Relaxed structures from a DFT study of C on O's site in a stack of monoclinic HfO2(010) between TiN(001) electrodes with 7.5 more O per nm²

They can include metastable forms and reference structures, such as a clean host or a free molecule. Learned potentials proposed many of the starting structures, and made any amorphous part.

A periodic cell (CHf56N60O127Ti60), relaxed in r2SCAN:
304
Lattice="10.59 0 0 3.6134 10.0883 0 0.1705 -0.6816 30.7804" pbc="T T T"
Ti 1.554 4.254 0.087
Ti 3.883 5.983 0.091
Ti 12.739 8.501 0.063
Ti 3.275 1.72 0.185
N 10.077 4.822 0.221
N 8.294 7.238 0.166
N 9.557 0.394 0.347
N 1.209 2.167 0.324
N 7.579 3.097 0.339
N 3.58 3.859 0.307
N 5.939 5.481 0.256
N 12.417 6.388 0.267
N 10.694 8.9 0.264
N 5.292 1.427 0.36
N 4.244 7.992 0.35
N 6.572 9.712 0.355
Ti 8.308 7.232 2.116
Ti 10.009 4.727 2.17
Ti 9.439 0.509 2.31
N 7.38 0.922 2.26
Ti 5.331 1.34 2.346
Ti 1.162 2.183 2.333
Ti 7.683 3.021 2.255
N 12.085 4.286 2.274
N 8.004 5.15 2.302
Ti 5.97 5.548 2.29
N 3.887 5.958 2.311
Ti 12.391 6.384 2.325
N 12.73 8.479 2.33
Ti 10.643 8.913 2.279
Ti 6.586 9.685 2.344
N 0.911 0.056 2.365
N 3.252 1.753 2.35
N 9.725 2.619 2.393
N 5.624 3.451 2.389
Ti 3.6 3.864 2.369
N 10.339 6.809 2.381
N 6.281 7.618 2.384
Ti 4.23 8.051 2.375
N 8.624 9.307 2.363
Ti 12.065 4.3 4.428
Ti 0.886 0.075 4.488
N 9.425 0.501 4.463
Ti 7.372 0.919 4.471
N 5.319 1.336 4.475
Ti 3.264 1.757 4.456
N 1.194 2.183 4.464
Ti 9.721 2.636 4.464
N 7.684 3.034 4.487
Ti 5.648 3.455 4.494
N 3.563 3.86 4.474
N 10.041 4.71 4.454
Ti 8.019 5.119 4.488
N 5.957 5.533 4.474
Ti 3.881 5.96 4.483
N 12.397 6.391 4.479
Ti 10.341 6.801 4.463
N 8.315 7.214 4.497
Ti 6.288 7.62 4.522
N 4.199 8.06 4.478
Ti 12.703 8.474 4.452
N 10.671 8.892 4.464
Ti 8.64 9.287 4.484
N 6.572 9.738 4.481
N 0.902 0.078 6.592
Ti 9.406 0.494 6.61
Ti 5.305 1.335 6.609
N 3.248 1.768 6.583
Ti 1.186 2.228 6.603
N 9.734 2.614 6.591
N 5.627 3.443 6.619
Ti 3.53 3.867 6.591
N 12.075 4.302 6.569
N 8.018 5.12 6.584
Ti 5.965 5.531 6.63
Ti 4.16 8.062 6.578
N 12.721 8.486 6.566
N 8.625 9.313 6.566
Ti 6.607 9.739 6.601
N 7.367 0.919 6.672
Ti 7.715 3.011 6.665
N 3.876 5.962 6.651
Ti 12.38 6.387 6.673
N 10.346 6.78 6.664
N 6.266 7.635 6.669
Ti 10.67 8.913 6.672
Ti 10.053 4.688 6.85
Ti 8.345 7.197 6.756
N 9.454 0.41 8.584
N 5.232 1.402 8.588
N 1.211 2.171 8.589
N 3.535 3.908 8.606
N 4.183 8.063 8.649
N 10.67 8.873 8.633
N 6.581 9.732 8.624
N 7.667 3.022 8.69
N 5.942 5.523 8.68
N 12.416 6.512 8.676
N 8.275 7.214 8.731
Ti 0.883 0.1 8.762
N 10.056 4.661 8.775
Ti 3.892 5.954 8.825
Ti 5.6 3.416 8.882
Ti 6.235 7.682 8.857
Ti 7.396 0.865 9.027
Ti 3.244 1.779 9.177
Ti 10.338 6.902 9.258
Ti 12.771 8.433 9.256
Ti 9.647 2.566 9.448
Ti 1.579 3.996 9.443
Ti 7.976 5.044 9.547
Ti 8.479 9.622 9.48
O 1.034 0.369 10.526
O 6.376 0.375 10.523
O 8.603 1.254 10.602
O 3.791 0.753 10.738
O 2.725 2.975 10.668
O 5.53 3.269 10.677
O 10.862 3.034 10.793
O 3.904 5.865 10.839
O 9.305 6.159 10.835
O 11.308 7.807 10.803
O 6.052 7.902 10.823
O 11.959 5.251 10.934
O 8.587 3.705 10.976
O 13.627 8.401 11.025
O 6.893 5.493 11.063
O 8.552 8.576 11.104
Hf 10.265 4.684 11.903
Hf 5.162 4.752 11.945
Hf 4.812 9.079 11.887
Hf 12.876 6.732 12.022
Hf 10.25 9.15 12.009
Hf 7.584 7.052 12.135
Hf 3.072 1.864 12.298
Hf 8.335 2.08 12.366
O 1.546 0.722 13.035
O 6.853 0.823 13.071
O 11.382 5.852 13.239
O 4.464 3.238 13.285
O 6.11 5.913 13.324
O 9.774 3.257 13.408
O 8.758 5.721 13.432
O 11.662 8.338 13.411
O 6.369 8.38 13.415
O 1.894 3.183 13.491
O 7.105 3.301 13.492
O 3.484 5.677 13.457
O 3.712 8.223 13.479
O 9.035 8.265 13.493
O 9.444 0.784 13.587
O 4.174 0.761 13.683
Hf 11.09 1.88 14.348
Hf 5.738 1.918 14.396
Hf 4.968 6.973 14.521
Hf 10.284 6.956 14.467
Hf 3.095 4.17 14.834
Hf 8.385 4.218 14.837
Hf 12.925 9.235 14.805
Hf 7.629 9.217 14.874
O 0.417 0.21 15.573
O 5.718 0.21 15.621
O 10.079 5.244 15.556
O 4.673 5.328 15.748
O 4.314 2.819 15.948
O 1.676 2.792 15.963
O 6.936 2.807 15.996
O 9.615 2.787 16.027
O 8.833 7.838 16.044
O 11.478 7.843 15.976
O 6.2 7.856 15.988
O 3.53 7.878 16.06
O 7.314 5.319 16.153
O 3.064 0.241 16.346
O 8.331 0.191 16.347
O 12.662 5.316 16.309
Hf 11.042 4.16 16.913
Hf 5.729 4.201 17.034
Hf 10.224 9.206 17.047
Hf 4.98 9.276 17.046
Hf 8.26 1.914 17.41
Hf 7.594 6.893 17.436
Hf 12.882 7.05 17.417
Hf 3.055 1.955 17.459
O 6.643 0.809 18.212
O 1.373 0.892 18.19
O 10.679 5.889 18.222
C 9.274 5.42 18.268
O 6.002 5.835 18.335
O 9.547 3.886 18.439
O 4.439 3.332 18.504
O 3.695 8.414 18.55
O 7.093 3.288 18.648
O 1.741 3.366 18.597
O 8.965 8.21 18.597
O 6.345 8.343 18.589
O 11.656 8.296 18.637
O 3.997 0.876 18.944
O 3.154 5.933 18.878
O 9.328 1.084 18.951
Hf 4.904 7.007 19.643
Hf 5.691 1.946 19.655
Hf 11.065 1.922 19.701
Hf 10.203 7.07 19.855
Hf 3.095 4.236 20.072
Hf 7.566 9.256 20.074
Hf 12.898 9.303 20.083
Hf 8.37 4.181 20.184
O 0.442 0.242 20.745
O 5.695 0.219 20.771
O 4.755 5.323 20.817
O 10.031 5.339 20.916
O 9.635 2.841 21.13
O 1.699 2.855 21.137
O 6.137 7.885 21.112
O 4.325 2.843 21.158
O 6.96 2.849 21.169
O 3.497 7.932 21.203
O 8.797 7.88 21.214
O 11.477 7.941 21.177
O 7.388 5.381 21.436
O 3.046 0.237 21.543
O 8.353 0.283 21.527
O 12.716 5.348 21.466
Hf 5.742 4.246 22.251
Hf 11.081 4.235 22.266
Hf 4.958 9.257 22.291
Hf 10.239 9.32 22.314
Hf 3.082 1.947 22.684
Hf 8.366 1.96 22.716
Hf 7.539 7.029 22.712
Hf 12.864 7.019 22.715
O 1.347 0.901 23.366
O 6.656 0.915 23.418
O 5.901 5.91 23.479
O 11.22 5.896 23.471
O 9.788 3.345 23.651
O 4.495 3.353 23.676
O 6.345 8.421 23.73
O 8.989 8.408 23.74
O 1.845 3.335 23.756
O 7.124 3.359 23.762
O 3.7 8.392 23.781
O 11.643 8.406 23.761
O 3.287 5.912 24.039
O 8.588 5.914 23.998
O 4.006 0.911 24.138
O 9.281 0.887 24.137
Hf 5.679 2.006 24.909
Hf 10.98 1.975 24.86
Hf 4.919 7.03 24.895
Hf 10.218 7.008 24.851
Hf 3.053 4.233 25.211
Hf 8.325 4.281 25.214
Hf 7.545 9.323 25.343
Hf 12.862 9.277 25.353
O 10.845 0.342 26.05
O 5.567 0.334 26.121
O 9.546 2.951 26.212
O 6.148 8.017 26.218
O 1.633 2.821 26.325
O 6.916 2.896 26.329
O 4.299 2.989 26.268
O 4.513 5.536 26.281
O 9.828 5.498 26.252
O 8.836 7.949 26.305
O 11.502 7.89 26.251
O 12.476 5.282 26.411
O 7.201 5.377 26.424
O 3.559 7.974 26.461
O 8.151 0.293 26.687
O 2.884 0.396 26.671
Hf 10.262 9.126 27.364
Hf 4.998 9.308 27.4
Hf 10.991 4.171 27.571
Hf 8.315 2.083 27.705
Hf 5.709 4.453 27.665
Hf 3.17 2.136 27.839
Hf 2.807 6.476 27.779
Hf 8.302 6.533 27.787
O 10.029 2.627 28.607
O 4.925 2.826 28.722
O 11.663 5.724 28.658
O 6.606 5.943 28.744
O 9.956 7.506 28.748
O 1.916 3.313 28.909
O 7.256 3.421 28.915
O 9.249 5.051 28.854
O 4.058 5.36 28.895
O 7.671 8.158 28.917
O 0.588 0.313 28.955
O 6.299 -0.136 29.12
O 12.99 7.952 29.052
O 5.235 8.182 29.055
O 3.277 0.752 29.199
O 8.513 0.795 29.234
Ti 10.209 1.426 30.089
Ti 10.572 6.138 30.181
Ti 6.41 7.121 30.289
Ti 8.882 8.63 30.252
Ti 8.196 4.351 30.446
Ti 5.752 2.828 30.5
Ti 4.776 9.311 30.574
Ti 7.469 0.307 30.715

A periodic cell (CHf56N60O127Ti60), relaxed in r2SCAN:
304
Lattice="10.59 0 0 3.6134 10.0883 0 0.1705 -0.6816 30.7804" pbc="T T T"
Ti 1.583 4.244 0.028
Ti 3.894 5.972 0.042
Ti 12.759 8.485 0.043
Ti 3.298 1.723 0.162
N 10.099 4.836 0.215
N 5.959 5.487 0.24
N 8.295 7.233 0.156
N 9.59 0.372 0.339
N 1.229 2.166 0.319
N 7.577 3.093 0.334
N 3.596 3.854 0.298
N 12.44 6.374 0.263
N 4.268 7.978 0.341
N 10.714 8.887 0.257
N 6.586 9.701 0.347
N 5.309 1.429 0.354
Ti 10.028 4.718 2.135
Ti 8.325 7.223 2.102
Ti 7.698 3.013 2.234
Ti 9.459 0.493 2.294
N 7.398 0.911 2.256
Ti 5.35 1.333 2.334
N 3.27 1.744 2.349
Ti 1.181 2.174 2.312
N 12.1 4.278 2.275
N 8.023 5.141 2.295
Ti 5.985 5.537 2.283
N 3.907 5.947 2.309
Ti 12.414 6.376 2.314
N 12.749 8.466 2.324
Ti 10.665 8.902 2.257
Ti 6.603 9.68 2.325
N 0.933 0.047 2.366
N 9.744 2.61 2.39
N 5.642 3.444 2.388
Ti 3.619 3.859 2.365
N 10.356 6.8 2.381
N 6.301 7.61 2.385
Ti 4.249 8.037 2.366
N 8.644 9.297 2.363
Ti 12.08 4.289 4.433
Ti 0.907 0.067 4.484
N 9.443 0.488 4.458
Ti 7.39 0.906 4.471
N 5.337 1.325 4.483
Ti 3.284 1.746 4.457
N 1.212 2.175 4.457
Ti 9.734 2.623 4.459
N 7.703 3.021 4.484
Ti 5.67 3.438 4.49
N 3.581 3.853 4.466
N 10.059 4.699 4.452
Ti 8.038 5.109 4.484
N 5.977 5.525 4.471
Ti 3.902 5.951 4.472
N 12.417 6.377 4.47
Ti 10.356 6.793 4.457
N 8.335 7.203 4.488
Ti 6.314 7.613 4.509
N 4.223 8.049 4.476
Ti 12.724 8.464 4.452
N 10.691 8.881 4.457
Ti 8.66 9.279 4.482
N 6.592 9.727 4.484
N 0.921 0.069 6.592
Ti 9.431 0.48 6.606
Ti 5.321 1.321 6.648
N 3.258 1.767 6.574
Ti 1.202 2.221 6.615
N 9.751 2.603 6.578
N 5.644 3.436 6.618
Ti 3.555 3.865 6.575
N 12.093 4.292 6.556
N 8.037 5.101 6.56
Ti 5.979 5.525 6.627
N 3.897 5.955 6.636
N 10.371 6.761 6.647
Ti 4.185 8.044 6.577
N 12.752 8.458 6.551
N 8.65 9.292 6.55
Ti 6.623 9.729 6.63
N 7.383 0.902 6.686
Ti 7.729 2.999 6.684
Ti 12.41 6.366 6.658
N 6.293 7.625 6.667
Ti 10.696 8.889 6.707
Ti 10.069 4.679 6.836
Ti 8.366 7.184 6.806
N 9.472 0.383 8.586
N 5.187 1.444 8.604
N 1.218 2.2 8.594
N 3.535 3.925 8.602
N 4.207 8.048 8.645
N 10.818 8.809 8.609
N 6.577 9.739 8.623
N 7.678 3.013 8.683
N 5.953 5.527 8.679
N 12.436 6.417 8.702
N 8.292 7.062 8.721
Ti 0.893 0.09 8.78
N 10.101 4.665 8.779
Ti 5.634 3.416 8.897
Ti 3.91 5.931 8.895
Ti 6.223 7.659 8.908
Ti 7.479 0.834 9.022
Ti 3.154 1.951 9.171
Ti 10.368 6.88 9.291
Ti 12.798 8.39 9.268
Ti 9.681 2.618 9.499
Ti 12.135 4.159 9.467
Ti 7.98 5.097 9.58
Ti 8.317 9.842 9.7
O 6.426 0.345 10.487
O 1.052 0.38 10.528
O 8.638 1.292 10.603
O 2.721 3.051 10.682
O 5.56 3.292 10.679
O 3.734 0.841 10.793
O 10.887 3.09 10.816
O 3.922 5.865 10.842
O 11.313 7.817 10.809
O 6.044 7.932 10.805
O 9.322 6.178 10.852
O 8.605 3.733 10.971
O 11.96 5.3 11.004
O 13.639 8.406 11.024
O 6.895 5.522 11.073
O 8.541 8.595 11.102
Hf 4.808 9.109 11.937
Hf 10.254 4.716 11.975
Hf 5.161 4.752 11.993
Hf 10.255 9.15 12.047
Hf 12.861 6.797 12.13
Hf 7.576 7.07 12.191
Hf 2.97 1.961 12.381
Hf 8.293 2.104 12.381
O 6.793 0.848 13.041
O 1.469 0.768 13.06
O 4.404 3.272 13.288
O 11.359 5.877 13.304
O 6.079 5.965 13.323
O 9.716 3.277 13.411
O 8.731 5.732 13.422
O 11.664 8.344 13.396
O 6.361 8.43 13.367
O 1.815 3.238 13.531
O 7.038 3.344 13.453
O 3.448 5.681 13.477
O 3.688 8.218 13.468
O 9.021 8.276 13.492
O 9.379 0.812 13.607
O 4.108 0.813 13.673
Hf 11.009 1.928 14.419
Hf 5.69 1.966 14.41
Hf 10.226 6.956 14.541
Hf 4.924 6.982 14.569
Hf 3.013 4.216 14.926
Hf 8.314 4.228 14.882
Hf 7.579 9.273 14.889
Hf 12.882 9.261 14.851
O 0.367 0.227 15.586
O 5.676 0.256 15.592
O 9.981 5.26 15.62
O 4.609 5.355 15.779
O 4.275 2.853 15.942
O 6.133 7.945 15.932
O 1.608 2.817 16.002
O 6.923 2.842 15.975
O 9.542 2.811 15.983
O 8.795 7.893 16.033
O 11.442 7.871 15.969
O 7.255 5.41 16.105
O 3.474 7.887 16.056
O 8.31 0.219 16.328
O 3.033 0.277 16.346
O 12.578 5.319 16.349
Hf 10.905 4.14 17.043
Hf 5.754 4.231 17.047
Hf 10.201 9.277 17.041
Hf 4.944 9.29 17.065
Hf 12.844 7.03 17.443
Hf 8.342 1.907 17.508
Hf 3.044 1.988 17.484
Hf 7.595 6.976 17.477
O 1.368 0.889 18.193
O 6.636 0.866 18.194
O 10.611 5.822 18.234
O 5.998 5.866 18.324
C 9.041 5.698 18.436
O 9.817 3.144 18.528
O 4.484 3.356 18.504
O 3.683 8.371 18.549
O 7.145 3.313 18.603
O 1.819 3.366 18.61
O 11.614 8.267 18.62
O 6.316 8.38 18.591
O 8.945 8.472 18.574
O 9.284 0.795 18.95
O 3.13 5.928 18.9
O 3.972 0.935 18.971
Hf 4.902 6.997 19.646
Hf 11.021 1.909 19.669
Hf 5.717 1.972 19.652
Hf 10.135 7.135 19.749
Hf 8.505 4.264 20.021
Hf 3.1 4.219 20.072
Hf 12.891 9.232 20.112
Hf 7.558 9.297 20.058
O 0.392 0.199 20.79
O 5.689 0.245 20.777
O 4.79 5.3 20.789
O 10.109 5.365 20.884
O 1.692 2.827 21.131
O 6.148 7.88 21.106
O 4.329 2.84 21.164
O 6.962 2.811 21.151
O 9.645 2.845 21.152
O 3.528 7.853 21.227
O 8.783 7.905 21.19
O 11.47 7.905 21.194
O 7.435 5.335 21.412
O 12.762 5.298 21.518
O 3.032 0.24 21.554
O 8.345 0.251 21.555
Hf 5.781 4.222 22.193
Hf 11.069 4.224 22.224
Hf 4.952 9.248 22.265
Hf 10.24 9.313 22.278
Hf 3.077 1.95 22.661
Hf 8.369 1.97 22.656
Hf 7.547 6.998 22.656
Hf 12.853 6.997 22.697
O 1.36 0.877 23.387
O 6.66 0.9 23.417
O 5.913 5.888 23.453
O 11.228 5.869 23.487
O 9.795 3.346 23.666
O 4.51 3.351 23.673
O 6.357 8.388 23.723
O 8.994 8.397 23.73
O 1.847 3.316 23.763
O 7.133 3.341 23.759
O 3.702 8.391 23.788
O 11.64 8.389 23.777
O 8.601 5.911 23.992
O 4.011 0.912 24.137
O 9.282 0.893 24.135
O 3.3 5.915 24.054
Hf 10.985 1.955 24.825
Hf 4.941 7.019 24.844
Hf 10.232 7.008 24.817
Hf 5.693 1.985 24.859
Hf 3.07 4.222 25.165
Hf 8.346 4.265 25.164
Hf 7.563 9.298 25.295
Hf 12.873 9.272 25.32
O 5.576 0.321 26.11
O 10.848 0.336 26.055
O 9.552 2.955 26.223
O 6.164 7.999 26.206
O 1.636 2.797 26.335
O 6.911 2.885 26.331
O 4.313 3.006 26.274
O 4.516 5.548 26.294
O 9.834 5.497 26.263
O 8.845 7.939 26.296
O 11.516 7.879 26.261
O 12.483 5.253 26.399
O 7.209 5.355 26.395
O 3.568 7.968 26.452
O 8.16 0.288 26.692
O 2.9 0.377 26.659
Hf 10.269 9.12 27.333
Hf 5.01 9.28 27.349
Hf 10.995 4.158 27.517
Hf 5.719 4.413 27.591
Hf 8.321 2.076 27.674
Hf 2.82 6.463 27.726
Hf 8.308 6.508 27.738
Hf 3.178 2.113 27.789
O 10.039 2.624 28.611
O 11.671 5.7 28.646
O 4.934 2.813 28.71
O 6.607 5.92 28.711
O 9.957 7.488 28.744
O 0.623 0.293 28.94
O 1.935 3.291 28.91
O 7.263 3.405 28.913
O 9.246 5.043 28.852
O 4.05 5.353 28.897
O 7.678 8.132 28.9
O 13.006 7.923 29.045
O 5.253 8.174 29.043
O 6.32 -0.163 29.118
O 3.306 0.749 29.194
O 8.528 0.797 29.238
Ti 10.245 1.39 30.03
Ti 10.584 6.125 30.135
Ti 6.428 7.066 30.249
Ti 8.887 8.603 30.217
Ti 8.203 4.344 30.424
Ti 5.77 2.831 30.463
Ti 4.816 9.273 30.555
Ti 7.476 0.296 30.698

A periodic cell (CHf56N60O127Ti60, net moment 2 μB), relaxed in r2SCAN:
304
Lattice="10.59 0 0 3.6134 10.0883 0 0.1705 -0.6816 30.7804" pbc="T T T"
Ti 1.582 4.243 0.032
Ti 12.76 8.482 0.044
Ti 3.894 5.967 0.053
Ti 3.3 1.726 0.168
N 10.099 4.841 0.22
N 5.96 5.49 0.243
N 8.294 7.233 0.159
N 9.598 0.363 0.342
N 1.228 2.165 0.322
N 7.576 3.094 0.338
N 3.595 3.853 0.301
N 12.44 6.374 0.267
N 4.268 7.974 0.346
N 10.714 8.887 0.259
N 5.309 1.432 0.357
N 6.59 9.695 0.351
Ti 10.029 4.72 2.137
Ti 8.326 7.225 2.108
Ti 7.699 3.014 2.236
Ti 9.46 0.493 2.294
N 7.398 0.912 2.256
Ti 5.35 1.335 2.338
Ti 1.18 2.175 2.313
N 12.1 4.279 2.276
N 8.024 5.143 2.297
Ti 5.985 5.539 2.287
N 3.906 5.948 2.31
Ti 12.413 6.379 2.317
N 12.749 8.467 2.327
Ti 10.665 8.903 2.257
Ti 6.604 9.681 2.326
N 0.934 0.048 2.368
N 3.27 1.746 2.351
N 9.744 2.612 2.391
N 5.642 3.447 2.389
Ti 3.618 3.86 2.369
N 10.357 6.803 2.382
N 6.301 7.612 2.387
Ti 4.249 8.039 2.37
N 8.644 9.3 2.366
Ti 12.079 4.293 4.433
Ti 0.907 0.071 4.485
N 9.444 0.492 4.459
Ti 7.391 0.91 4.471
N 5.337 1.329 4.484
Ti 3.284 1.75 4.458
N 1.212 2.179 4.457
Ti 9.734 2.626 4.459
N 7.703 3.025 4.485
Ti 5.67 3.441 4.49
N 3.581 3.857 4.466
N 10.059 4.703 4.453
Ti 8.039 5.112 4.484
N 5.978 5.529 4.472
Ti 3.902 5.955 4.472
N 12.417 6.381 4.471
Ti 10.356 6.798 4.459
N 8.335 7.207 4.488
Ti 6.316 7.617 4.51
N 4.223 8.053 4.477
Ti 12.724 8.469 4.453
N 10.692 8.885 4.459
Ti 8.661 9.283 4.483
N 6.593 9.731 4.486
N 0.921 0.076 6.592
Ti 9.43 0.487 6.606
Ti 5.322 1.328 6.649
N 3.257 1.773 6.574
Ti 1.201 2.228 6.616
N 9.75 2.61 6.576
N 5.645 3.443 6.617
Ti 3.555 3.87 6.572
N 12.093 4.298 6.556
N 8.038 5.106 6.561
Ti 5.981 5.53 6.626
N 3.898 5.962 6.633
N 10.371 6.766 6.645
Ti 4.186 8.05 6.574
N 12.753 8.464 6.554
N 8.651 9.297 6.552
Ti 6.625 9.735 6.63
N 7.383 0.909 6.687
Ti 7.73 3.006 6.686
Ti 12.409 6.371 6.655
N 6.295 7.631 6.666
Ti 10.696 8.896 6.709
Ti 10.069 4.684 6.838
Ti 8.366 7.189 6.807
N 9.472 0.392 8.588
N 5.184 1.457 8.601
N 1.217 2.214 8.592
N 3.536 3.935 8.596
N 4.209 8.058 8.64
N 10.819 8.815 8.607
N 6.577 9.745 8.62
N 7.68 3.022 8.685
N 5.954 5.536 8.676
N 12.434 6.42 8.7
N 8.296 7.066 8.722
Ti 0.893 0.097 8.776
N 10.101 4.675 8.784
Ti 5.635 3.428 8.898
Ti 3.908 5.942 8.887
Ti 6.221 7.665 8.911
Ti 7.483 0.848 9.022
Ti 3.152 1.965 9.164
Ti 10.369 6.89 9.297
Ti 12.8 8.402 9.256
Ti 9.685 2.628 9.513
Ti 12.135 4.177 9.465
Ti 7.984 5.107 9.582
Ti 8.316 9.852 9.693
O 1.056 0.401 10.522
O 6.424 0.356 10.477
O 8.636 1.309 10.609
O 2.722 3.069 10.674
O 5.559 3.313 10.677
O 3.732 0.855 10.783
O 10.89 3.101 10.826
O 3.92 5.887 10.823
O 11.308 7.831 10.81
O 6.042 7.944 10.802
O 9.322 6.192 10.865
O 8.61 3.749 10.98
O 11.958 5.316 11.005
O 13.636 8.427 11.005
O 6.897 5.536 11.069
O 8.539 8.611 11.097
Hf 4.806 9.13 11.929
Hf 10.261 4.731 11.983
Hf 5.155 4.782 11.986
Hf 10.254 9.17 12.043
Hf 12.853 6.826 12.123
Hf 7.579 7.081 12.193
Hf 2.97 1.974 12.368
Hf 8.302 2.125 12.393
O 6.793 0.874 13.026
O 1.472 0.783 13.058
O 4.419 3.283 13.271
O 11.359 5.896 13.312
O 6.083 5.996 13.309
O 9.729 3.305 13.429
O 3.458 5.692 13.433
O 3.667 8.239 13.44
O 11.658 8.365 13.394
O 6.355 8.455 13.356
O 1.818 3.25 13.515
O 7.064 3.363 13.485
O 8.737 5.75 13.456
O 9.02 8.293 13.483
O 9.38 0.837 13.614
O 4.118 0.84 13.661
Hf 11.013 1.949 14.425
Hf 5.708 1.989 14.414
Hf 4.893 7.005 14.543
Hf 10.227 6.978 14.549
Hf 3.049 4.208 14.888
Hf 8.347 4.246 14.919
Hf 7.581 9.309 14.861
Hf 12.874 9.268 14.865
O 0.362 0.243 15.574
O 5.689 0.276 15.576
O 4.686 5.319 15.677
O 9.989 5.321 15.712
O 4.294 2.845 15.944
O 6.099 7.963 15.908
O 1.64 2.834 15.998
O 9.584 2.844 16.003
O 6.949 2.865 15.989
O 3.461 7.89 16.038
O 8.78 7.93 16.013
O 11.436 7.906 15.965
O 7.331 5.408 16.203
O 3.027 0.266 16.346
O 8.321 0.257 16.336
O 12.665 5.337 16.264
Hf 5.742 4.256 17.047
Hf 10.21 9.293 17.047
Hf 11.016 4.207 17.068
Hf 4.89 9.3 17.054
Hf 7.475 7.13 17.417
Hf 3.053 1.973 17.476
Hf 8.344 1.958 17.495
Hf 12.797 7.001 17.501
O 1.327 0.918 18.155
O 6.624 0.898 18.174
O 11.117 5.911 18.234
O 5.8 5.973 18.175
O 4.486 3.345 18.503
O 9.791 3.3 18.55
O 3.644 8.389 18.547
O 8.94 8.396 18.55
O 7.13 3.331 18.635
O 1.843 3.354 18.613
O 6.277 8.441 18.589
O 11.589 8.382 18.608
C 8.411 5.794 18.793
O 3.165 5.931 18.937
O 3.968 0.909 18.971
O 9.266 0.883 18.977
Hf 5.698 1.956 19.645
Hf 4.876 7.005 19.641
Hf 11.015 1.937 19.655
Hf 10.179 6.987 19.671
Hf 3.117 4.217 20.077
Hf 7.581 9.26 20.073
Hf 12.875 9.251 20.084
Hf 8.432 4.112 20.164
O 0.417 0.2 20.746
O 5.693 0.222 20.763
O 4.833 5.287 20.783
O 10.121 5.271 20.834
O 1.704 2.815 21.126
O 11.448 7.847 21.128
O 6.159 7.857 21.107
O 4.336 2.827 21.175
O 6.97 2.782 21.162
O 9.673 2.757 21.223
O 3.51 7.869 21.226
O 8.802 7.861 21.191
O 2.185 5.274 21.534
O 7.471 5.26 21.538
O 3.048 0.214 21.563
O 8.343 0.204 21.574
Hf 5.767 4.211 22.229
Hf 11.079 4.189 22.241
Hf 4.943 9.244 22.249
Hf 10.229 9.253 22.248
Hf 3.073 1.93 22.66
Hf 8.359 1.908 22.702
Hf 7.547 6.996 22.666
Hf 12.845 6.986 22.686
O 1.339 0.872 23.371
O 6.636 0.857 23.41
O 5.889 5.879 23.466
O 11.202 5.856 23.464
O 4.499 3.333 23.686
O 9.788 3.331 23.693
O 6.342 8.381 23.727
O 8.982 8.378 23.731
O 1.843 3.299 23.77
O 7.122 3.301 23.778
O 3.691 8.382 23.784
O 11.63 8.366 23.759
O 8.579 5.904 24.025
O 3.275 5.909 24.062
O 3.991 0.898 24.151
O 9.273 0.867 24.163
Hf 10.985 1.939 24.839
Hf 4.925 7.013 24.845
Hf 10.22 6.986 24.817
Hf 5.686 1.956 24.866
Hf 3.067 4.209 25.174
Hf 8.341 4.242 25.174
Hf 12.867 9.241 25.326
Hf 7.553 9.278 25.299
O 5.571 0.299 26.114
O 10.848 0.31 26.056
O 9.548 2.932 26.236
O 6.157 7.979 26.21
O 1.631 2.78 26.34
O 6.904 2.859 26.34
O 4.309 2.988 26.281
O 4.509 5.531 26.293
O 9.832 5.476 26.269
O 8.839 7.92 26.297
O 11.507 7.861 26.254
O 12.477 5.235 26.408
O 7.206 5.33 26.409
O 3.561 7.948 26.458
O 8.161 0.264 26.703
O 2.897 0.357 26.669
Hf 10.264 9.101 27.337
Hf 5.008 9.262 27.355
Hf 10.988 4.145 27.528
Hf 5.712 4.399 27.597
Hf 8.313 2.058 27.683
Hf 2.817 6.444 27.735
Hf 8.303 6.494 27.741
Hf 3.174 2.098 27.796
O 10.029 2.615 28.624
O 4.93 2.8 28.717
O 11.668 5.688 28.654
O 6.604 5.911 28.716
O 9.954 7.476 28.746
O 0.627 0.285 28.941
O 1.932 3.28 28.913
O 7.257 3.397 28.919
O 9.243 5.034 28.857
O 4.051 5.341 28.901
O 7.676 8.124 28.898
O 13.004 7.913 29.046
O 5.254 8.162 29.05
O 6.314 -0.171 29.119
O 3.306 0.738 29.202
O 8.525 0.785 29.25
Ti 10.248 1.376 30.033
Ti 10.581 6.12 30.143
Ti 8.877 8.596 30.215
Ti 6.428 7.049 30.257
Ti 8.199 4.339 30.429
Ti 5.769 2.828 30.468
Ti 4.823 9.263 30.559
Ti 7.466 0.291 30.705
